First-principles data

Calculations on BaBF5 in No. 31 ((001)-plane biaxial strain: +1.5%) with r2SCAN yield a mean atomic volume of 13.7 Å^3/atom. With PBEsol, we obtain for Bi3CuO6 in No. 10 a mean atomic volume of 14.3 Å^3/atom.